DFT results

r2SCAN meta-GGA predicts that Y₃InC (space group Pm-3m) has a volume of 23.8 A^3/atom.

HSE06+D3 predicts that NaMg₂InCl₆ (space group P2₁/m) has a volume of 22.2 A^3/atom.

r2SCAN meta-GGA gives VMnCo₃Sn (space group P3m1) a volume of 12.8 A^3/atom.

r2SCAN+rVV10 gives BeSn(PO₄)₂ (space group P-4) a volume of 13.7 A^3/atom.